First-principles data

r²SCAN predicts that ZnGeTeO6 in P-31c has a hydrostatic pressure coefficient of the energy gap of 40.6 meV/GPa, a computed ∂E_g/∂(ln V) of -5.85 eV, a computed change in the smallest direct energy gap per unit volumetric strain of -6.34 eV and a modulus of hydrostatic compression of 144 GPa.
r²SCAN predicts that RuNi2Sc5 in I4/mcm has an average imaginary part of the interband relative permittivity (800–2500 nm) of 39.
r²SCAN gives Sr2Sn3O8 in P63mc a valence-band separation E_v1 − E_v2 of 0.00 eV.
r2SCAN+rVV10 predicts that C18H28N2O2 in P-1 has a 45 component of the elastic stiffness tensor in Voigt notation of 3.3 GPa, a 46 component of the elastic stiffness tensor in Voigt notation of 2.4 GPa and a 56 component of the elastic stiffness tensor in Voigt notation of 4.8 GPa.